compound	case	theory	remark	quadrupole coupling C_Q of ¹¹⁵In [MHz]
amorphous In-Ga-Zn oxide (In:Ga:Zn = 2:1:1)	In atom (bonded to 4 O at 2.04 to 2.11 Å), defect-free, quenched sample 6	HSE06 on r²SCAN geometries	such values missed their lab check, which had only other elements; a learned potential made the glass	113
InGaZnO$_{4}$ in a low-density amorphous state at 4.75 g/cm³	In atom (bonded to 5 O; 2.54 Å from the defect) at interstitial H (charge -1; as a hydroxyl; nearest metals Ga at 2.4 Å, Zn at 2.5 Å, In at 2.5 Å, Zn at 3.0 Å and In at 3.0 Å)	LAK on r²SCAN geometries	such values missed their lab check, which had only other elements; a learned potential made the glass; it may ionize in a larger cell; metals trap two of the electrons, and in HSE06 such forms are almost never as stable as charge +1	121